Crystal & Symmetry & Functional & Result \\
\hline
LaCmCl6 & P-6 & r2SCAN+rVV10 & abs(m$_s$) on Cm (SOC) 6.61 μ_B \\
Y$_4$Ir$_2$In$_5$ & P2/m, No. 10 & r2SCAN & Drude plasma frequency 3.95 eV; rms Fermi velocity ⟨v_F²⟩^(1/2) 4.97 ×10⁵ m/s; figure of merit ρ$_{0λ}$ 17.1 ×10⁻¹⁶ Ω m²; minimum plasma energy ħω_p 3.12 eV; maximum plasma frequency 4.92 eV; ρλ product along the best axis 12.2 ×10⁻¹⁶ Ω m² \\
CuNi$_2$SbO$_6$ & R3, No. 146 & r2SCAN+U shifted to the HSE06 gap & real part of the refractive index at 589 nm with the electric field perpendicular to c 2.21; real part of the refractive index for E ∥ c at 589 nm 2.16 \\
Sn$_6$AsTe$_3$S$_2$ & C2/m, No. 12 & r2SCAN+rVV10 & interband ε$_2$ at 0.5 eV 25; interband ε$_2$ at 0.75 eV 9.8; interband ε$_2$ at 1 eV 11; interband ε$_2$ at 1.25 eV 26; interband ε$_2$ at 1.5 eV 46; interband ε$_2$ at 2 eV 48 \\